Q: What does ωB97M-V//PBE0-D3(BJ) give for gaseous Sn(NMe2)?
A: The multiplicity (2S + 1) of the ground state is 2.

Task: estimate the ωB97M-V//ωB97X-D3(BJ) result for the reactant complex of the gas-phase abstraction Ir(acac)(CO)2 + H → Ir(CH3C(O)CHC(CH2)O)(CO)2 + H2 (doublet; acac: acetylacetonate) (remark: not checked against measurements).
Answer: enthalpy change from the free reactants at 298 K -118.6 kJ mol⁻¹

Q: What does ωB97M-V//ωB97X-D3(BJ) give for gaseous PbI2 (name: lead diiodide) (remark: not checked against measurements; probably a little low, as the bonds to iodine come out too short)?
A: The EA_v is 1.74 eV and the vertical photodetachment energy of the anion is 2.05 eV.

Task: estimate the a collision-limit estimate on ωB97M(2)//PBE0-D3(BJ) result for the gas-phase reaction Ir(allyl)(CO)2 → Ir(CO)2 + allyl (remark: not checked against measurements; spin-orbit coupling is treated only roughly).
Answer: log10 of an upper bound on the high-pressure rate constant in s⁻¹ at 200 °C -21.0, log10 of an upper bound on the high-pressure rate constant in s⁻¹ at 300 °C -14.0 and log10 of an upper bound on the high-pressure rate constant in s⁻¹ at 400 °C -9.1

Q: What does r2SCAN ΔSCF on r2SCAN+rVV10 geometries give for an N atom (in C3CoNO4; bonded to O and Co, and to Si of the surface) of reacted Co(CO)3(NO) (inserted into a surface Si-Si bond) on Si(100)-(2×1), with one H on each dimer atom (coverage 0.85 per nm²) (remark: not checked against measurements; other products may be lower; less sure, as electrons probably drifted into a level that the hole pulls down)?
A: The N 1s core-electron binding energy shift (ΔCEBE) relative to the N with bonded neighbours O and Co in Co(CO)$_{3}$(NO) vapour is -5.19 eV and the final-state (screening) part of the N 1s shift (relative to N bonded to O and Co in gaseous Co(CO)3(NO)) is -2.16 eV.

Q: What does r2SCAN+rVV10//rev-vdW-DF2 give for the net deposition reaction MoCl$_{4}$ (g) + 4 SiH$_{3}$Cl (g) -> MoSi$_{2}$ (s) + 2 SiCl$_{4}$ (g) + 6 H$_{2}$ (g) (remark: this method missed its lab check, putting depositions too far uphill)?
A: The ZPE-uncorrected reaction energy (electronic energies only) is -4.50 eV, the Δ$_{r}$G at 200 °C, p$_{i}$ = 1 bar for every gas is -5.56 eV, the Δ$_{r}$G at 300 °C, p$_{i}$ = 1 bar for every gas is -5.74 eV and the Δ$_{r}$G at 400 °C, p$_{i}$ = 1 bar for every gas is -5.93 eV.

Task: estimate the r2SCAN+rVV10 result for the band of the bend of NH bonded to two Si (the higher in wavenumber of 2 such; 3 modes per cell) at the reacting site after the step N-H* + SiH2I2 → N-SiH2I* + HI on (0001) face of beta-Si$_{3}$N$_{4}$ carrying 6.0 NH$_{2}$ sites and 6.0 NH sites per nm² (supercell cross-section 1.5 nm²) (remark: such values missed their lab check in r2SCAN+rVV10; the product may have lower forms).
Answer: ν̃_harm of the band's lowest-wavenumber component 1177 cm^-1, max. harmonic freq. in the band 1243 cm^-1, harmonic vibrational frequency for an electric field normal to the surface 1233 cm^-1 and harmonic IR band position for light polarized parallel to the surface 1196 cm^-1

Task: estimate the RPBE-D3(0) on r2SCAN+rVV10 geometries result for one Br atom on free-standing monolayer h-BN with a divacancy (remark: barely checked against measurements).
Answer: BE at the most stable site (vs. gas-phase atom, positive if bound) 3.01 eV, energy relative to ½ Br2 (at its deepest site) -1.90 eV and energy relative to an adatom on the pristine sheet (at its deepest site) -2.53 eV